Simulation summary

ThCr2Si2-type BaCo2As2 [I4/mmm] / PBEsol / density of states within about 0.2 eV of the Fermi level: 0.782 states/eV per atom / spin polarisation near the Fermi level: 27.80 % / largest spin moment on one atom: 0.460 μB
AuPd [R3̄m, no. 166], +2.25% biaxial strain in the (0001) plane / PBE / density of states within about 0.2 eV of the Fermi level: 0.652 states/eV per atom / mean Fermi velocity: 4.892 10⁵ m/s
ordered Sn₀.₁₂₅Si₀.₈₇₅ [P3m1, no. 156], -1% biaxial strain in the (0001) plane / PBEsol / density of states within about 0.2 eV of the Fermi level: 0.112 states/eV per atom / energy relative to the unstrained cell: 2.690 meV/atom / mean in-plane stress, positive in tension: -1.933 GPa
Mn2Fe2PtNi3 [Amm2], +1% uniaxial strain along [100], other dimensions held / PBEsol / density of states within about 0.2 eV of the Fermi level: 0.973 states/eV per atom / spin polarisation near the Fermi level: -23.60 % / largest spin moment on one atom: 3.133 μB / energy relative to the unstrained cell: 0.754 meV/atom / uniaxial stress, positive in tension: 2.848 GPa
MnP-type nickel monosilicide [Pnma, no. 62], -1.5% biaxial strain in the (100) plane / PBEsol / density of states within about 0.2 eV of the Fermi level: 0.288 states/eV per atom
V₂TiWSi₄ [Pmm2, no. 25] / PBEsol / density of states within about 0.2 eV of the Fermi level: 0.489 states/eV per atom
InBNSb [Pmm2, no. 25] / PBEsol / density of states within about 0.2 eV of the Fermi level: 0.253 states/eV per atom / mean Fermi velocity: 7.302 10⁵ m/s
SnSi₄C₂Ge₃ [Cm, no. 8], +1% uniaxial strain along [001] / GFN1-xTB (tight binding) / density of states within about 0.2 eV of the Fermi level: 0.027 states/eV per atom / energy relative to the unstrained cell: 0.968 meV/atom / uniaxial stress, positive in tension: 1.716 GPa
NiSbS₄ [P2/m, no. 10] / revTPSS / density of states within about 0.2 eV of the Fermi level: 0.484 states/eV per atom
CrSb2 [Pnnm] / LDA (VWN) (remark: not the ground state) / density of states within about 0.2 eV of the Fermi level: 0.589 states/eV per atom / spin polarisation near the Fermi level: -95.97 % / largest spin moment on one atom: 1.949 μB [experimental value: ordered moment = 1.94 μB (marcasite/loellingite type, for Cr, 4 K, neutron diffraction)]
β-MoGe2 [I4/mmm], +1.2% shear strain between [100] and [001] / r2SCAN+rVV10 / density of states within about 0.2 eV of the Fermi level: 0.156 states/eV per atom / mean Fermi velocity: 4.176 10⁵ m/s
Ni₃PtGe₂Si₂ [Pm, no. 6] / PBE / density of states within about 0.2 eV of the Fermi level: 0.310 states/eV per atom